Calculations on C7H4AsF7N4S3 (space group P-1, triclinic) with r2SCAN+rVV10 shifted to the HSE06 gap yield a calculated excess of the optical onset over the energy gap of 0.21 eV, a photon energy at which the direct absorption coefficient reaches 10 μm⁻¹ of 2.85 eV, a direct absorption coefficient at 589 nm of 0.00 per μm and an ideal solar conversion efficiency of a 0.5 micron thick PV cell without phonon-assisted absorption of 10.3 %. With r2SCAN+rVV10 shifted to the HSE06 gap, we obtain for Sc2Se3 (space group R-3m, rhombohedral) a calculated excess of the optical onset over the energy gap of 0.69 eV, a photon energy at which the direct absorption coefficient reaches 10 μm⁻¹ of 2.90 eV, a direct absorption coefficient at 589 nm of 0.00 per μm and an ideal solar conversion efficiency of a 0.5 micron thick PV cell without phonon-assisted absorption of 5.8 %. With r2SCAN shifted to the HSE06 gap, we obtain for Ag7NbS6 (space group P1, triclinic) a calculated excess of the optical onset over the energy gap of 0.13 eV, a photon energy at which the direct absorption coefficient reaches 10 μm⁻¹ of 2.31 eV, a direct absorption coefficient at 589 nm of 4.1 per μm and an ideal solar conversion efficiency of a 0.5 micron thick PV cell without phonon-assisted absorption of 26.7 %. Calculations on Li3CoCr3O8 (space group R-3m, rhombohedral) with r2SCAN+U shifted to the HSE06 gap yield a calculated excess of the optical onset over the energy gap of 0.04 eV, a photon energy at which the direct absorption coefficient reaches 10 μm⁻¹ of 2.73 eV, a direct absorption coefficient at 589 nm of 0.00 per μm and an ideal solar conversion efficiency of a 0.5 micron thick PV cell without phonon-assisted absorption of 15.1 %. With r2SCAN+rVV10 shifted to the HSE06 gap, we obtain for RbK4CuAs2 (space group P63/mmc, hexagonal) a calculated excess of the optical onset over the energy gap of 0.68 eV, a photon energy at which the direct absorption coefficient reaches 10 μm⁻¹ of 2.19 eV, a direct absorption coefficient at 589 nm of 8.1 per μm and an ideal solar conversion efficiency of a 0.5 micron thick PV cell without phonon-assisted absorption of 18.2 %. With r2SCAN shifted to the HSE06 gap + spin-orbit coupling, we obtain for Ca2AgBiS4 (space group Fmm2, orthorhombic) a calculated excess of the optical onset over the energy gap of 0.15 eV, a photon energy at which the direct absorption coefficient reaches 10 μm⁻¹ of 1.75 eV, a direct absorption coefficient at 589 nm of 17 per μm and an ideal solar conversion efficiency of a 0.5 micron thick PV cell without phonon-assisted absorption of 18.5 %. Calculations on BaAg2SiSe3S (space group Cm) with r2SCAN+rVV10 shifted to the HSE06 gap yield a calculated excess of the optical onset over the energy gap of 1.27 eV, a photon energy at which the direct absorption coefficient reaches 10 μm⁻¹ of 3.24 eV, a direct absorption coefficient at 589 nm of 0.00 per μm and an ideal solar conversion efficiency of a 0.5 micron thick PV cell without phonon-assisted absorption of 4.6 %. With r2SCAN shifted to the HSE06 gap, we obtain for Ca2BiF (space group P4/nmm) a calculated excess of the optical onset over the energy gap of 0.57 eV, a photon energy at which the direct absorption coefficient reaches 10 μm⁻¹ of 2.67 eV, a direct absorption coefficient at 589 nm of 3.7 per μm and an ideal solar conversion efficiency of a 0.5 micron thick PV cell without phonon-assisted absorption of 15.5 %. Calculations on MgInAlTe4 (space group I-4, tetragonal) with r2SCAN+rVV10 shifted to the HSE06 gap yield a calculated excess of the optical onset over the energy gap of 0.23 eV, a photon energy at which the direct absorption coefficient reaches 10 μm⁻¹ of 2.75 eV, a direct absorption coefficient at 589 nm of 0.00 per μm and an ideal solar conversion efficiency of a 0.5 micron thick PV cell without phonon-assisted absorption of 12.6 %. Calculations on PbS (space group I4/mmm, tetragonal) with r2SCAN+rVV10 shifted to the HSE06 gap yield a calculated excess of the optical onset over the energy gap of 0.87 eV, a photon energy at which the direct absorption coefficient reaches 10 μm⁻¹ of 2.47 eV, a direct absorption coefficient at 589 nm of 3.6 per μm and an ideal solar conversion efficiency of a 0.5 micron thick PV cell without phonon-assisted absorption of 10.6 %. With r2SCAN shifted to the HSE06 gap, we obtain for SrCeS3 (space group Pnma, orthorhombic) a calculated excess of the optical onset over the energy gap of 0.22 eV, a photon energy at which the direct absorption coefficient reaches 10 μm⁻¹ of 1.88 eV, a direct absorption coefficient at 589 nm of 18 per μm and an ideal solar conversion efficiency of a 0.5 micron thick PV cell without phonon-assisted absorption of 25.0 %. Calculations on SrCdOSe (space group P63mc, hexagonal) with r2SCAN shifted to the HSE06 gap yield a calculated excess of the optical onset over the energy gap of 0.03 eV, a photon energy at which the direct absorption coefficient reaches 10 μm⁻¹ of 3.59 eV, a direct absorption coefficient at 589 nm of 0.00 per μm and an ideal solar conversion efficiency of a 0.5 micron thick PV cell without phonon-assisted absorption of 12.4 %.